First-principles data

HSE06 on r²SCAN geometries gives an O atom (bonded to 3 In and 1 Ga; 2.82 Å from the defect) at an O vacancy (charge +2; the missing O was bonded to 1 In and 2 Zn; nearest metals Zn at 1.9 Å, Zn at 2.3 Å, In at 2.4 Å, Zn at 3.3 Å and In at 3.3 Å) in a-InGaZnO4 (cooling rate 270 K/ps) (remark: such values missed their lab check; a learned potential made the glass) a ¹⁷O quadrupole coupling constant (C_Q) of -2.90 MHz.